Computed values

In0.375Al0.625As0.4375Sb0.5625/AlGaSb (Al content 25%) heterojunction, coherently strained to (001)-oriented GaSb by HSE06+SOC -> conduction band offset (second layer relative to the first layer) 0.076 eV, valence band offset (first layer relative to the second layer) -0.402 eV, theoretical band gap E_g of the first layer 1.206 eV, theoretical band gap E_g of the second layer 0.880 eV
Ba0.5Pb0.5SnO3/PbSnO3 heterojunction, coherently strained to (001)-oriented Ba0.5Pb0.5SnO3 by a dielectric-dependent hybrid+SOC (remark: this method failed a lab check: barrier for electrons) -> conduction band offset (second layer relative to the first layer) 0.496 eV
Hg0.375Cd0.625S/Hg0.4375Zn0.5625S0.125Se0.875 on InP(001) by HSE06+SOC -> conduction band offset (second layer relative to the first layer) 0.122 eV, valence band offset (first layer relative to the second layer) -0.470 eV, theoretical band gap E_g of the first layer 1.370 eV, theoretical band gap E_g of the second layer 1.022 eV
β-Al0.75In0.25GaO3/β-Ga2O3 heterojunction, coherently strained to (010)-oriented β-AlGaO3 by a dielectric-dependent hybrid+SOC -> conduction band offset (second layer relative to the first layer) -0.515 eV, theoretical band gap E_g of the first layer 5.665 eV, theoretical band gap E_g of the second layer 5.234 eV
GaAsP (P content 50%)/Al0.375Ga0.625P0.6875Sb0.3125 heterojunction, coherently strained to (001)-oriented GaAs0.5P0.5 by HSE06+SOC -> conduction band offset (second layer relative to the first layer) -0.289 eV, valence band offset (first layer relative to the second layer) -0.394 eV, theoretical band gap E_g of the first layer 2.005 eV, theoretical band gap E_g of the second layer 1.322 eV
GeSn (Sn content 6.25%)/ZnSSe (Se content 93.75%) heterojunction, coherently strained to (110)-oriented Ge by HSE06+SOC (remark: this method failed a lab check: barrier for electrons) -> conduction band offset (second layer relative to the first layer) 0.126 eV
GaAsSb (Sb content 37.5%)/InAlAs (In content 68.75%) heterojunction, coherently strained to (001)-oriented InP by HSE06+SOC -> conduction band offset (second layer relative to the first layer) -0.095 eV, valence band offset (first layer relative to the second layer) 0.462 eV, theoretical band gap E_g of the first layer 0.637 eV, theoretical band gap E_g of the second layer 1.003 eV
In0.3125Al0.6875N/Al0.25Ga0.75N on ZnO(0001) by HSE06+SOC -> conduction band offset (second layer relative to the first layer) 0.375 eV, theoretical band gap E_g of the second layer 3.445 eV